First-principles data

SrZn6Ga4 (P-6m2) | r2SCAN | mean Bader atomic volume of strontium: 19.1 Å^3 | mean Bader atomic volume of zinc: 16.4 Å^3 | mean Bader atomic volume of gallium: 19.1 Å^3
AgPdBr5 (C2/c) | r²SCAN+rVV10 | mean Bader atomic volume of silver: 19.1 Å^3 | mean Bader atomic volume of palladium: 15.3 Å^3 | mean Bader atomic volume of bromine: 30.8 Å^3